Simulation summary

When the O recoil in HfO2 (monoclinic baddeleyite structure, axes a < b < c, β = 99°, bonded to 3 Hf, 192-atom cell at 0 K, kicked about 3° off [-100], 59° from pointing at a bonded neighbour, on a line that passes 1.0 Å from the Hf atom 3.4 Å ahead) is calculated with r²SCAN molecular dynamics, the maximum kinetic energy of any atom other than the PKA at a recoil energy of 35.7 eV is 5.0 eV.
We ran r²SCAN molecular dynamics on the B recoil in BN (#216) (bonded to 4 N, 184-atom cell at 0 K, kicked along [0.34 0.92 -1], 49° from pointing at a bonded neighbour, on a line that passes 0.6 Å from the B atom 2.5 Å ahead) and found that its maximum kinetic energy of any atom other than the PKA at a recoil energy of 27.1 eV is 3.3 eV, its maximum kinetic energy of any atom other than the PKA at a recoil energy of 29.7 eV is 3.8 eV, its maximum kinetic energy of any atom other than the PKA at a recoil energy of 35.7 eV is 4.6 eV, its maximum kinetic energy of any atom other than the PKA at a recoil energy of 42.8 eV is 6.1 eV, its maximum kinetic energy of any atom other than the PKA at a recoil energy of 51.4 eV is 8.0 eV and its maximum kinetic energy of any atom other than the PKA at a recoil energy of 61.6 eV is 13.8 eV.
When the Te recoil in Sb2Te3 (tetradymite structure, bonded to 3 Sb, 140-atom cell at 0 K, at r2SCAN+rVV10's lattice, kicked about 3° off [10-10], 64° from pointing at a bonded neighbour, on a line that passes 1.8 Å from the Sb atom 4.9 Å ahead) is calculated with r²SCAN molecular dynamics, the maximum kinetic energy of any atom other than the PKA at a recoil energy of 6.91 eV is 0.7 eV, the maximum kinetic energy of any atom other than the PKA at a recoil energy of 7.57 eV is 0.9 eV and the maximum kinetic energy of any atom other than the PKA at a recoil energy of 8.29 eV is 1.0 eV.
When the In recoil in InGaAs2 (CuAu-ordered zinc blende structure, bonded to 4 As, 144-atom cell at 0 K, kicked about 3° off [-1-1-1], 67° from pointing at a bonded neighbour, on a line that passes 2.1 Å from the As atom 4.3 Å ahead) is calculated with r²SCAN molecular dynamics, the maximum kinetic energy of any atom other than the PKA at a recoil energy of 6.91 eV is 2.4 eV, the maximum kinetic energy of any atom other than the PKA at a recoil energy of 8.29 eV is 0.2 eV and the maximum kinetic energy of any atom other than the PKA at a recoil energy of 9.95 eV is 0.4 eV.